orthorhombic Nb$_{2}$MnNi$_{6}$As$_{4}$ (space group Pmn2$_{1}$, No. 31) by GGA-PBE → ΔH$_{f}$ -0.25 eV per atom
trigonal Sn$_{2}$Si$_{4}$C$_{3}$Ge$_{3}$ (space group P3m1, No. 156) by LAK (remark: doubtful: it includes the strain energy of another functional's geometry) → ΔH$_{f}$ 0.47 eV per atom